SCAN run on pyrochlore Pb2Rh2O7 finished: net magnetic moment = 0.0 μB/atom
optB86b-vdW run on 1T-palladium disulfide in P-3m1, No. 164 finished: net magnetic moment = 0.0 μB/atom
r2SCAN+rVV10 run on BeIrSbS2 in Pca21 finished: net magnetic moment = 0.0 μB/atom
r2SCAN+U+rVV10 run on AlWO4 in C2/m, No. 12 finished: net magnetic moment = 0.0 μB/atom
HSE06 run on K2WO3(TeO3) in P21/m, No. 11 finished: net magnetic moment = 0.0 μB/atom
r2SCAN run on MgSc2Hf2TiN6 in C2/m, No. 12 finished: net magnetic moment = 0.0 μB/atom
r2SCAN+rVV10 run on OsMo2Te4 in P-1, No. 2 finished: net magnetic moment = 0.0 μB/atom
HSEsol run on Li2Ti3Pd2AuIn3 in I4mm (remark: the magnetic order is undecided) finished: net magnetic moment = 0.0 μB/atom
r2SCAN run on Gd2CoOsB4 in P21/m finished: net magnetic moment = 1.6 μB/atom
r2SCAN+rVV10 run on ScSnS2 in R-3m, No. 166 finished: net magnetic moment = 0.0 μB/atom
r2SCAN run on WRe2N in P-6m2 finished: net magnetic moment = 0.0 μB/atom
r2SCAN+U run on Mg2Cr3VO8 in R-3m, No. 166 finished: net magnetic moment = 0.1 μB/atom
rev-vdW-DF2 run on GeSb2PTeI3 in R3m, No. 160 finished: net magnetic moment = 0.0 μB/atom
HSE06+D3 run on GaSBr in Pmn21, No. 31 finished: net magnetic moment = 0.0 μB/atom
r2SCAN run on Ni3CuGe6 in I4/mmm finished: net magnetic moment = 0.0 μB/atom
r2SCAN+rVV10 run on ZnIn2GeN4 in Pc, No. 7 finished: net magnetic moment = 0.0 μB/atom